First-principles data

CCSD(T)//ωB97X-D3(BJ) run on gas-phase dissociation Ga(vinyl) → Ga + C2H3 (remark: not checked against measurements) finished: energy required to break the bond at T = 0 K = 3.05 eV